Computed values

Crystal, System, Functional, Remark, Result
2×1 reconstruction of Si(100) with one NH2 and one H coadsorbed on each dimer and NH2 at the same end of every dimer in a row, "HfCl4 adsorbed, A = 1.18 nm², P = 10 Pa", transition-state theory on ωB97M-V//r2SCAN+rVV10, not checked against measurements, "log₁₀ of the equilibrium fractional surface coverage of the undissociated molecule at 250 °C, reactions excluded 0.0"
"Mo(110), with half a layer of O in threefold hollows (2×1)", "bis(ethylcyclopentadienyl)ruthenium adsorbed, 1.12 nm² cell", r2SCAN+rVV10, -, "change in surface dipole moment per simulation cell upon adsorption (positive when its positive end faces outward) 0.51 e Å; ΔΦ -0.82 eV; zero-point energy correction to the adsorption energy -0.01 eV; ΔS_ads (harmonic, 250 °C, 1 bar) -181 J/(mol K)"
bare TiN(100) slab, "reaction Ru(EtCp)2 → C14H17Ru* + H* (by C-H scission, on the surface's metal atoms; Ru(EtCp)2 = bis(ethylcyclopentadienyl)ruthenium) at a full inhibitor layer of methanesulfonic acid (bound by MeSO3H → CH3SO3* + ½ H2; 5.6 per nm²), in-plane cell area 1.78 nm²", rev-vdW-DF2//r2SCAN+rVV10, "not checked against measurements; a surface atom is drawn up, over an unknown barrier; from a constrained structure, not a true saddle; its electronic state is in doubt", "ΔETS (vs. separated reactants) 6.28 eV; activation energy from the adsorbed state 6.88 eV; ΔETS, inhibited minus uninhibited surface, each at its best site 5.80 eV"
a-HfO2 with a surface OH coverage of 6.7 per nm², "reaction O-H* + B2H6 → O-B2H5* + H2, A = 1.19 nm², P = 10 Pa", transition-state theory on HSE06-D3(BJ)//r2SCAN+rVV10, r2SCAN+rVV10 missed its lab check on sticking probabilities; a lower path may exist; one patch of a glass that a learned potential made; other bonds change too, "Arrhenius activation energy at 250 °C, relative to the adsorbed state 0.73 eV; log10(k/s⁻¹) from the adsorbed state at 250 °C 3.8; lg(k_rev/s⁻¹), T = 250 °C 2.3; lg of the reactive collision probability at the surface at 250 °C -6.4"
clean (0001) facet of Ru, "RuO4 adsorbed on a full inhibitor layer of 1-octanethiol (bound by OctSH → C8H17S* + ½ H2; 5.7 per nm²), less one molecule per cell,, A = 1.57 nm², P = 10 Pa", transition-state theory on r2SCAN+rVV10, not checked against measurements; the reference layer relaxed to a lower form; with estimated vibrations, "log₁₀ of the equilibrium fractional surface coverage of the undissociated molecule at 250 °C, reactions excluded 0.0"
"amorphous Ta2O5 with 4.7 OH per nm², carrying the product of Ru(chd)(CO)3 → Ru(chd)(CO)2* + CO", "reaction Ru(chd)(CO)2* + H2 → Ru(chd)(CO)2(H2) (which leaves the surface), 1.27 nm² cell, gas at 10 Pa", transition-state theory on HSE06-D3(BJ)//r2SCAN+rVV10, not checked against measurements; one patch of a glass that a learned potential made; the precursor's own reaction is doubtful; the saddle may be that of another motion; the slab has a lower form, "log10 of the site-normalised net rate (s⁻¹) at 150 °C, parallel reactions not considered -2.2; log10 of the site-normalised net rate (s⁻¹) at 250 °C, parallel reactions not considered -0.7; log10 of the site-normalised net rate (s⁻¹) at 350 °C, parallel reactions not considered 0.2; log10 of the site-normalised net rate (s⁻¹) at 450 °C, parallel reactions not considered 0.9"
clean (111) facet of Cu, "bis(ethylcyclopentadienyl)ruthenium adsorbed on a full inhibitor layer of 1,2-ethanedithiol (bound by ethanedithiol → C2H5S2* + ½ H2; 6.1 per nm²), less one molecule per cell,, in-plane cell area 1.48 nm²", r2SCAN+rVV10, the reference layer relaxed to a lower form, shortest distance from the molecule's H to an inhibitor's S 2.81 Å; height of the precursor Ru atom above the topmost heavy atom of the undisturbed layer 2.1 Å; sum of the Bader net atomic charges over the adsorbed molecule -0.01 e
bare c-TaN(100) (distorted), "inhibitor layer of aniline (bound by aniline → C6H6N* + ½ H2), supercell area 1.54 nm², surface density 0.6 molecules per nm²", r2SCAN+rVV10, its electronic state is in doubt, average nitrogen–tantalum distance for the bonds that attach the adsorbate to the surface 2.26 Å; average carbon–tantalum distance for the bonds that attach the adsorbate to the surface 2.21 Å; mean qB of the largest adsorbed fragment of each molecule -0.55 e; change in the cell's dipole moment from the uninhibited surface (positive if its positive end points outward) 0.21 e Å
"disordered RuO2 layer on Ru(0001), with 3.8 OH per nm² (a model of ruthenium's native oxide)", "tetrakis(dimethylamido)hafnium adsorbed on a full inhibitor layer of acetylacetone (enol) (bound by Hacac + OH* → C5H7O2* + H2O; 2.5 per nm²), less one molecule per cell,, 1.57 nm² cell", transition-state theory on r2SCAN+rVV10, not checked against measurements; one patch of a glass that a learned potential made; with estimated vibrations, Arrhenius desorption activation energy of the intact molecule at 250 °C 1.40 eV; log10 of the prefactor of molecular desorption in s⁻¹ at 250 °C 19.1; common logarithm of k_des in s⁻¹ for the molecularly adsorbed species leaving intact at 150 °C 2.4; common logarithm of k_des in s⁻¹ for the molecularly adsorbed species leaving intact at 250 °C 5.6; common logarithm of k_des in s⁻¹ for the molecularly adsorbed species leaving intact at 350 °C 7.8
hydroxylated wz-ZnO(0001) slab with a bridging OH surface density of 5.6 nm⁻², "reaction O-H* + HfCp(NMe2)3 → O-Hf(C5H5)(NMe2)2* + HNMe2 (HfCp(NMe2)3 = (cyclopentadienyl)tris(dimethylamido)hafnium), in-plane cell area 1.08 nm²", HSE06-D3(BJ)//r2SCAN+rVV10, r2SCAN+rVV10 missed its lab check on barriers; a lower path may exist; other bonds change too; the polar slab has an unscreened field, ΔETS (vs. separated reactants) -2.22 eV
(101) surface of α-cristobalite SiO2 at a coverage of 4.9 OCH3 nm⁻², "reaction MoCl5 → MoCl4* + Cl* (opening one of the surface's Si-O bonds), in-plane cell area 1.63 nm²", r2SCAN+rVV10, -, Bader partial charge on the reacting Si atom in the transition-state structure 3.27 e; Bader partial charge on the reacting O atom in the transition-state structure -1.43 e; Bader partial charge on the reacting Mo atom in the transition-state structure 2.20 e; Bader partial charge on the reacting Cl atom in the transition-state structure -0.69 e
bare Cu(111) versus α-cristobalite SiO2(101) with 4.9 NH2 per nm², "initial uptake of methoxo(methyl)bis(methylcyclopentadienyl)hafnium with no inhibitor, at 10 Pa precursor", transition-state theory on r2SCAN+rVV10 (no better than guessing on published processes), "this method missed its lab check on sticking probabilities; first steps on ideal surfaces, not a film's selectivity; the limits are for a further step that takes 1 s or no time; the slab has a lower form; this approach missed its lab check on selectivity; uptake on Cu(111) may be too high", lower limit of log10 of the uptake rate on Cu(111) over that on aminated cristobalite (150 °C) 7.1; lower limit of log10 of the uptake rate on Cu(111) over that on aminated cristobalite (250 °C) 5.7; lower limit of log10 of the uptake rate on Cu(111) over that on aminated cristobalite (350 °C) 5.0; upper limit of log10 of the uptake rate on Cu(111) over that on aminated cristobalite (150 °C) 12.3; upper limit of log10 of the uptake rate on Cu(111) over that on aminated cristobalite (250 °C) 10.7; upper limit of log10 of the uptake rate on Cu(111) over that on aminated cristobalite (350 °C) 9.2